We ran hybrid DFT (HSE06) on a sheet of Au2BrI (remark: doubtful) and found that its electron affinity is 2.55 eV.
When the orthorhombic YTaN₂O(100) surface (Pnma) (slab thickness = 11.4 Å) is calculated with DFT (r2SCAN), the electron affinity is 3.21 eV.
As measured, SrO (Fm-3m) has an electron affinity of 1 eV. When the hexagonal SrO(101̄1) surface (P6₃/mmc) (slab thickness = 6.0 Å) is calculated with N12-SX, the electron affinity is 2.12 eV.
We ran r2SCAN+D3(BJ) on a sheet of AsSe2 (C2/m) (2 layers) (remark: doubtful) and found that its electron affinity is 4.08 eV.
We ran DFT (PBEsol) on the orthorhombic Sr₂Si(110) surface (Pnma) (slab thickness = 8.6 Å) and found that its electron affinity is 2.50 eV.
When the monoclinic Ga₅P₂As₂Sb(100) surface (C2) (slab thickness = 13.4 Å) is calculated with DFT (PBEsol), the electron affinity is 3.86 eV.
We ran hybrid DFT (HSE06) on the orthorhombic BaSrZnP₂(100) surface (Cmc2₁) (slab thickness = 6.4 Å) and found that its electron affinity is 2.22 eV.
When the trigonal RbLiGeF₆(112̄0) surface (P312) (slab thickness = 5.2 Å) is calculated with hybrid DFT (HSE06), the electron affinity is 2.12 eV.